Calculated properties

According to r²SCAN+rVV10, an MFM capacitor at V = 0 (film: Pca21 Hf0.5Zr0.5O2 (001), both electrodes: TiN (111) with Ti termination) (8 cation planes thick, ordered alloy, rock-salt TiN strained to fit the film, abrupt single-domain model, polarization counted from cubic fluorite, polarized from bottom to top, with one O vacancy in the outermost layer at the top interface, one per 79 Å², neutral cell, planes counted from the interface that the polarization points away from) (remark: not checked against measurements; the film became distorted at an interface) has a defect-induced band shift in cation layer 1 with respect to the Fermi level of -0.01 eV, a defect-induced band shift in cation layer 2 with respect to the Fermi level of -0.01 eV, a defect-induced band shift in cation layer 3 with respect to the Fermi level of -0.01 eV, a defect-induced band shift in cation layer 4 with respect to the Fermi level of -0.01 eV, a defect-induced band shift in cation layer 5 with respect to the Fermi level of 0.00 eV and a defect-induced band shift in cation layer 6 with respect to the Fermi level of 0.01 eV.
According to r²SCAN+rVV10, the short-circuited Mo(110)/Pca2_1-Hf0.5Zr0.5O2(001)/Mo(110) heterostructure (8 cation planes thick, ordered alloy, bcc Mo strained to fit the film, abrupt single-domain model, polarization counted from cubic fluorite, polarized from bottom to top, with one O vacancy between cation planes 5 and 6 from the bottom, on a site that is fourfold in the bulk, one per 79 Å², neutral cell, planes counted from the interface that the polarization points away from) (remark: not checked against measurements) has a defect-induced band shift in cation layer 1 with respect to the Fermi level of 0.00 eV, a defect-induced band shift in cation layer 2 with respect to the Fermi level of 0.00 eV, a defect-induced band shift in cation layer 3 with respect to the Fermi level of 0.00 eV, a defect-induced band shift in cation layer 4 with respect to the Fermi level of 0.00 eV, a defect-induced band shift in cation layer 5 with respect to the Fermi level of 0.09 eV and a defect-induced band shift in cation layer 6 with respect to the Fermi level of 0.11 eV.
According to r²SCAN+rVV10, the short-circuited IrO2(101)/wz-AlN(0001)/IrO2(101) heterostructure with each electrode terminated by its O plane (8 cation planes thick, rutile IrO2 strained to fit the film, single domain, polarized from bottom to top, with one N moved from the film's outermost layer into the electrode at the top interface, one per 50 Å², neutral cell, planes counted from the interface that the polarization points away from) (remark: not checked against measurements; an electrode reconstructed; the vacancy moved or changed its form; the defect is spread over several sites) has a defect-induced band shift in cation layer 1 with respect to the Fermi level of -0.06 eV, a defect-induced band shift in cation layer 2 with respect to the Fermi level of -0.13 eV, a defect-induced band shift in cation layer 3 with respect to the Fermi level of -0.24 eV, a defect-induced band shift in cation layer 4 with respect to the Fermi level of -0.35 eV, a defect-induced band shift in cation layer 5 with respect to the Fermi level of -0.46 eV and a defect-induced band shift in cation layer 6 with respect to the Fermi level of -0.52 eV.
At the r²SCAN+rVV10 level, a shorted capacitor of polar (Pca21) Hf0.5Zr0.5O2 (111) between Ru(0001) electrodes (6 cation planes thick, ordered alloy, hcp Ru strained to fit the film, abrupt single-domain model, polarization counted from cubic fluorite, polarized from bottom to top, with one added H atom just under cation plane 2 from the bottom (by its place in the cubic fluorite), one per 45 Å², neutral cell, planes counted from the interface that the polarization points away from) (remark: not checked against measurements) shows a defect-induced band shift in cation layer 1 with respect to the Fermi level of -0.14 eV, a defect-induced band shift in cation layer 2 with respect to the Fermi level of -0.35 eV, a defect-induced band shift in cation layer 3 with respect to the Fermi level of -0.24 eV, a defect-induced band shift in cation layer 4 with respect to the Fermi level of -0.15 eV, a defect-induced band shift in cation layer 5 with respect to the Fermi level of -0.08 eV and a defect-induced band shift in cation layer 6 with respect to the Fermi level of -0.01 eV.
According to r²SCAN+rVV10, a shorted capacitor of wurtzite Al0.67Sc0.33N (0001) between Si-ended NiSi2(111) electrodes (8 cation planes thick, ordered alloy with zigzag chains of the rarer cation, fluorite-type NiSi2 strained to fit the film, abrupt single-domain model, polarized from bottom to top, with one N moved from the film's outermost layer into the electrode at the top interface, one per 83 Å², neutral cell, planes counted from the interface that the polarization points away from) (remark: not checked against measurements) has a defect-induced band shift in cation layer 1 with respect to the Fermi level of -0.07 eV, a defect-induced band shift in cation layer 2 with respect to the Fermi level of -0.12 eV, a defect-induced band shift in cation layer 3 with respect to the Fermi level of -0.19 eV, a defect-induced band shift in cation layer 4 with respect to the Fermi level of -0.25 eV, a defect-induced band shift in cation layer 5 with respect to the Fermi level of -0.33 eV and a defect-induced band shift in cation layer 6 with respect to the Fermi level of -0.37 eV.
According to r²SCAN+rVV10, a polar orthorhombic Hf0.5Zr0.5O2(001) thin film (space group Pca2_1) with silicon-terminated MoSi2(001) top and bottom electrodes shorted together (8 cation planes thick, ordered alloy, tetragonal MoSi2 strained to fit the film, abrupt single-domain model, polarization counted from cubic fluorite, polarized from bottom to top, with one O moved from the film's outermost layer into the electrode at the bottom interface, one per 53 Å², neutral cell, planes counted from the interface that the polarization points away from) (remark: not checked against measurements) has a defect-induced band shift in cation layer 1 with respect to the Fermi level of -0.20 eV, a defect-induced band shift in cation layer 2 with respect to the Fermi level of -0.24 eV, a defect-induced band shift in cation layer 3 with respect to the Fermi level of -0.20 eV, a defect-induced band shift in cation layer 4 with respect to the Fermi level of -0.17 eV, a defect-induced band shift in cation layer 5 with respect to the Fermi level of -0.13 eV and a defect-induced band shift in cation layer 6 with respect to the Fermi level of -0.09 eV.